Calculated properties

Q: What does r²SCAN give for SrCuAs2 (P4/nmm)?
A: The volume-specific absorption cross-section σ_abs/V of a small sphere in H₂O (400–700 nm) is 30 μm²/μm³ and the volume-specific absorption cross-section σ_abs/V of a small sphere in H₂O (700–1350 nm) is 2.2 μm²/μm³.

Q: What does r²SCAN give for Ca3Al11 (Immm)?
A: The volume-specific absorption cross-section σ_abs/V of a small sphere in H₂O (400–700 nm) is 9.5 μm²/μm³ and the volume-specific absorption cross-section σ_abs/V of a small sphere in H₂O (700–1350 nm) is 4.2 μm²/μm³.

Q: What does r²SCAN give for In3Ga4Sn4 (Amm2)?
A: The volume-specific absorption cross-section σ_abs/V of a small sphere in H₂O (400–700 nm) is 3.8 μm²/μm³ and the volume-specific absorption cross-section σ_abs/V of a small sphere in H₂O (700–1350 nm) is 0.97 μm²/μm³.

Task: estimate the r²SCAN result for SrAuGa6 (P4/mmm).
Answer: volume-specific absorption cross-section σ_abs/V of a small sphere in H₂O (400–700 nm) 12 μm²/μm³ and volume-specific absorption cross-section σ_abs/V of a small sphere in H₂O (700–1350 nm) 4.9 μm²/μm³

Q: What does r²SCAN give for LaCoGaN (P4/nmm)?
A: The volume-specific absorption cross-section σ_abs/V of a small sphere in H₂O (400–700 nm) is 23 μm²/μm³ and the volume-specific absorption cross-section σ_abs/V of a small sphere in H₂O (700–1350 nm) is 6.2 μm²/μm³.

Q: What does r²SCAN give for TaNiZn (Pmma)?
A: The volume-specific absorption cross-section σ_abs/V of a small sphere in H₂O (400–700 nm) is 11 μm²/μm³ and the volume-specific absorption cross-section σ_abs/V of a small sphere in H₂O (700–1350 nm) is 3.9 μm²/μm³.

Task: estimate the r²SCAN result for Sr2Ni3PdAs4 (P-4m2).
Answer: volume-specific absorption cross-section σ_abs/V of a small sphere in H₂O (400–700 nm) 28 μm²/μm³ and volume-specific absorption cross-section σ_abs/V of a small sphere in H₂O (700–1350 nm) 6.6 μm²/μm³

Task: estimate the r²SCAN result for V7Co (I4/mmm).
Answer: volume-specific absorption cross-section σ_abs/V of a small sphere in H₂O (400–700 nm) 11 μm²/μm³ and volume-specific absorption cross-section σ_abs/V of a small sphere in H₂O (700–1350 nm) 3.4 μm²/μm³

Q: What does r²SCAN give for Ni2CuZn6 (P-3m1)?
A: The volume-specific absorption cross-section σ_abs/V of a small sphere in H₂O (400–700 nm) is 17 μm²/μm³ and the volume-specific absorption cross-section σ_abs/V of a small sphere in H₂O (700–1350 nm) is 5.0 μm²/μm³.

Q: What does r²SCAN give for ScZrNi4In2 (P-6m2)?
A: The volume-specific absorption cross-section σ_abs/V of a small sphere in H₂O (400–700 nm) is 15 μm²/μm³ and the volume-specific absorption cross-section σ_abs/V of a small sphere in H₂O (700–1350 nm) is 7.2 μm²/μm³.

Task: estimate the r²SCAN result for BaAg2ZnAl (Imm2).
Answer: volume-specific absorption cross-section σ_abs/V of a small sphere in H₂O (400–700 nm) 26 μm²/μm³ and volume-specific absorption cross-section σ_abs/V of a small sphere in H₂O (700–1350 nm) 4.1 μm²/μm³

Q: What does r²SCAN give for CrB-type ThIr?
A: The volume-specific absorption cross-section σ_abs/V of a small sphere in H₂O (400–700 nm) is 11 μm²/μm³ and the volume-specific absorption cross-section σ_abs/V of a small sphere in H₂O (700–1350 nm) is 5.9 μm²/μm³.